According to r2SCAN+rVV10, I4/mmm In(110) on I-42d ZnGeP2(100) has a shortest distance across of 2.50 Å and an interface dipole of -0.226 eV.

At the r2SCAN+rVV10 with HSE06 band edges level, P63mc BeO(0001)A on R-3c LaAlO3(0001) shows a valence offset (film less substrate) of 0.461 eV and a conduction offset (film less substrate) of 4.81 eV.

At the HSE06 with spin-orbit coupling where it matters, over all directions level, orthorhombic SrGeSe2 in Pmc21 shows an electron effective mass of 0.33 m_e.

According to r2SCAN+rVV10, a hexagonal tantalum diboride (10-11)/trigonal Ti3O (0001) junction has a work of separation of 4.49 J/m², a shortest distance across of 2.12 Å and a contact potential of -0.138 eV.

According to r2SCAN+rVV10 with HSE06 band edges, the zirconium silicon selenide–ML platinum disulfide interface (remark: this method failed a lab check: a barrier's change between two contacts, against spectra) has an electron barrier of 0.787 eV and a hole barrier of 1.86 eV.

According to DFT-r2SCAN, palladium deposited on silicon (110) has an interface energy of -4.03 J/m².

At the r2SCAN+rVV10 with HSE06 band edges level, monolayer HfSe2 on Rh(111) (remark: this method failed a lab check: a barrier's change between two contacts, against spectra) shows an electron barrier of 0.340 eV and a hole barrier of 0.796 eV.

At the r2SCAN+rVV10 with HSE06 band edges level, Fm-3m TiN(100) on I4/mmm K2UO4(001) (remark: this method failed a lab check: a barrier's change between two metals on one substrate) shows an electron barrier of 0.691 eV and a hole barrier of 2.59 eV.

At the r2SCAN+rVV10 level, P63/mmc LiO(10-10) on F-43m ZnSe(110) shows a work of separation of 0.176 J/m², a shortest distance across of 2.66 Å and an interface dipole of -0.338 eV.

At the r2SCAN+rVV10 with HSE06 band edges level, antiperovskite K3OI (100) on top of kesterite CZTS (001), lattice match 2 shows a valence offset (film less substrate) of -0.867 eV and a conduction offset (film less substrate) of 0.159 eV.

At the r2SCAN+rVV10 level, the rhodium (111)–tin dioxide (110) interface (remark: this method failed a lab check: a work of adhesion's change between two substrates) shows a work of separation of 1.89 J/m², a work of adhesion (at most twice the metal's surface energy) of 1.89 J/m² and a contact angle of 107 degrees.

According to r2SCAN+rVV10, a rhombohedral Bi3Se4 (0001)/monoclinic yttrium niobate (010) junction has a shortest distance across of 3.07 Å and an interface dipole of -0.229 eV.